Rb2HgSnTe4 (I-42m) (temperature: 600, bands: hse06, carriers: electrons, doping: 19) was studied in AMSET without the carriers' screening of phonons (r2SCAN's bands fitted to HSE06's, with spin-orbit coupling), where its AMSET thermopower at n = 10¹⁹ cm⁻³ and T = 600 K equals -248 μV K⁻¹, its AMSET power factor at 600 K and optimal electron doping equals 3.2 μW/(cm K²), its AMSET-calculated best-axis power factor (PF) at 600 K, maximized over electron concentration equals 3.3 μW/(cm K²), its ratio of the maximum n-type power factor along the best axis to the worst-axis power factor at the same carrier concentration (AMSET, 600 K) equals 1.0 and its ZT at optimal n-type doping (T = 600 K, assumed κL) equals 0.17. Cu2CdSnTe2S2 (C2) was studied in r2SCAN+rVV10, where its net spin moment equals 0.0 Bohr magnetons per atom. HfZr2N4 (Pnma) was studied in DFT (r2SCAN), where its density equals 8.47 g/cm^3 and its E_coh per atom equals 7.05 eV/atom. Within r2SCAN+rVV10, the Sc3TlO (221) surface (Pm-3m) is found to have a WF of 3.6 eV. Sr2SnBi2 (Immm) was studied in r2SCAN+rVV10, where its mean atomic volume equals 34 Å³ per atom. Within r2SCAN+rVV10, NdW6S8 (R-3) (remark: 4f levels left out) is found to have a calculated band gap Eg of 0.0 eV. Within hybrid DFT (HSE06), Ga5As3Te3 (Cm) is found to have a calculated Eg^dir of 0.31 eV. Within the Boltzmann equation for a metal (on r2SCAN's electron-phonon coupling, with PBEsol's spin-orbit correction), Hf4BN3 (Pm-3m) is found to have a conduction-electron mean free path at 300 K calculated with r2SCAN plus any correction for spin-orbit interaction of 6.3 nm, a r2SCAN electron-phonon resistivity at 300 K, SOC-corrected where applicable of 22.55 micro-ohm cm, a ρ(300 K) for 8 nm × 8 nm wire (r2SCAN, SOC-corrected where applicable) of 33.5 micro-ohm cm, an electron transport relaxation time τtr at 300 K (Drude model, r2SCAN, incl. any SOC correction) of 6.8 fs, a ρ_max/ρ_min over crystal directions of 1.00 and an electron-phonon resistivity at 300 K along the direction of highest conductivity of 22.55 micro-ohm cm. Within G0W0 from r2SCAN (with r2SCAN's spin-orbit coupling added), ZrOTe (P4/nmm) is found to have a calculated min. direct gap (G0W0, incl. SOC) of 1.59 eV and a calculated minimum direct gap minus fundamental gap from G0W0 with spin-orbit coupling of 0.24 eV. Within DFT (r2SCAN), SmMn6Sn6 (P6/mmm) is found to have a mean atomic volume of 20 Å³ per atom. NaYMgMoO6 (P21) was studied in r2SCAN, an upper bound, where its potential well depth ΔE of the polar state equals 32.4 meV atom⁻¹ and its polarization switching barrier equals 32.4 meV atom⁻¹. BiZnO2Cl (P21/m) was studied in r2SCAN+rVV10, where its net spin moment equals 0.0 Bohr magnetons per atom. the Hg3TiS2F6 (01-11) surface (P-3m1) was studied in r2SCAN+U+rVV10 (remark: perhaps lowered by a distortion), where its surface energy γ equals 0.5 J/m^2. scheelite-type barium tungsten oxide (I41/a) was studied in DFT (r2SCAN), where its calculated Eg^dir equals 5.28 eV. PTeSe3 (R3m) was studied in Meep, on r2SCAN+rVV10, where its extinction ratio of the wire grid at 193 nm equals 1.0 dB and its wire grid polarizer transmission (193 nm) equals 14 %. Within DFT (r2SCAN), the Mg2ZrCu (116) surface (I4/mmm) is found to have a WF of 3.7 eV. CsSO2F (cesium fluorosulfinate) (Pnma) was studied in hybrid DFT (HSE06), where its calculated band gap Eg equals 6.5 eV. Within DFT (r2SCAN), the La4IrO7 (100) surface (C2/m) is found to have a surface energy γ of 1.0 J/m^2. BeZnSi2As4 (I-4) (temperature: 300, mass of: Zn, mass: 112.4) was studied in Boltzmann equation in r2SCAN, with Zn's mass set to 112.4, where its average lattice thermal conductivity at 300 K (BTE, r2SCAN) with the atomic mass of one element changed equals 26.16 W/m·K, its lattice thermal conductivity along the most conductive direction at 300 K (BTE, r2SCAN, atomic mass of one element changed) equals 27.67 W/m·K, its smallest principal component of the lattice thermal conductivity tensor at 300 K from the Boltzmann transport equation with r²SCAN and a modified mass for one element equals 23.16 W/m·K, its lattice thermal conductivity anisotropy κ_max/κ_min at 300 K with one element's mass changed (BTE, r2SCAN) equals 1.19, its isotopically pure average lattice thermal conductivity at 300 K (r2SCAN, BTE, one element's mass changed) equals 27.92 W/m·K and its r²SCAN BTE mode-averaged phonon linewidth normalized by frequency at 300 K with mass substitution on one element equals 0.43 %. The (211) surface of Cu2ZnGeTe4 (I-42m) was studied in r2SCAN+rVV10, where its surface energy γ equals 0.5 J/m^2. Within r2SCAN+rVV10, Ba2SnTe3 (C2/c) is found to have a shear modulus G of 15 GPa and a Young's modulus of 40 GPa. Within DFT (r2SCAN), CaNiGe2 (Cmcm) is found to have an electrical resistivity due to phonon scattering at 300 K in the direction of highest conductivity (r²SCAN plus any spin-orbit coupling correction) of 16.22 micro-ohm cm. magnesium scandium sulfide thiospinel was studied in TASK, where its calculated TASK band gap indirectness (E_dir − Eg) equals 0.00 eV. Within strained cells' stresses (r2SCAN), Ag2GaBS4 (I-4) is found to have a longitudinal modulus used as AMSET input of 109 GPa.